Computed values

According to r²SCAN+rVV10, SrPuCl6 (space group R-3) has a μ_Pu of 3.86 Bohr magnetons. According to r²SCAN+U+rVV10, Rb₂CuBr₃Cl (space group Immm, No. 71) has a μ_Cu of 0.46 Bohr magnetons and a μ_Cl of 0.10 Bohr magnetons. At the DFT-r2SCAN level, NiMnN₂ (space group I4̄2d, No. 122) shows a μ_Ni of -1.15 Bohr magnetons, a μ_Mn of 2.27 Bohr magnetons and a μ_N of -0.23 Bohr magnetons. According to DFT-r2SCAN, VHO (space group F-43m) has a μ_V of 1.56 Bohr magnetons. At the DFT-r2SCAN level, Y₃Pt (space group Cmcm, No. 63) shows a μ_Pt of 0.06 Bohr magnetons. At the DFT-r2SCAN level, Sc₃ZrZn₈ (space group P3m1, No. 156) shows a μ_Zr of 0.74 Bohr magnetons. At the r²SCAN+U level, BaLaTi2O6 (space group P4/mmm) shows a μ_Ti of 0.35 Bohr magnetons. According to DFT-r2SCAN, Ni₄CuIn (space group F4̄3m, No. 216) has a μ_Ni of 0.34 Bohr magnetons. At the r²SCAN+U level, LiCaCeCl6 (space group P-31c) shows a μ_Ce of 0.99 Bohr magnetons. At the DFT-r2SCAN level, ScNbMn₄ (space group R3m, No. 160) shows a μ_Sc of -0.33 Bohr magnetons and a μ_Nb of -1.13 Bohr magnetons. According to DFT-r2SCAN, NpAm₂O₆ (space group P3̄m1, No. 164) has a μ_Np of 2.21 Bohr magnetons and a μ_Am of 5.02 Bohr magnetons. At the DFT-r2SCAN level, Cr3RhS6 (space group R-3) shows a μ_Rh of 0.10 Bohr magnetons. At the DFT-r2SCAN level, HfCrFe (space group Imma, No. 74) shows a μ_Hf of -0.26 Bohr magnetons and a μ_Fe of 2.26 Bohr magnetons. According to r²SCAN+rVV10, Cs₃PaPu₂Te₆ (space group C2/m, No. 12) has a μ_Pa of 1.18 Bohr magnetons and a μ_Pu of 5.23 Bohr magnetons. At the DFT-r2SCAN level, LuPuO₄ (space group P4/mmm, No. 123) shows a μ_Pu of 2.92 Bohr magnetons and a μ_O of -0.06 Bohr magnetons. At the DFT-r2SCAN level, Rb3K2OsO6 (space group C2/m) shows a μ_Os of 0.41 Bohr magnetons.